Simulation summary

With r2SCAN+rVV10, we obtain for WOBr4 (I4) a CBM effective mass of 0.94 m0.

With DFT (PBEsol), we obtain for CsIF$_6$ (R-3m, #166) a CBM effective mass of 2.31 m0.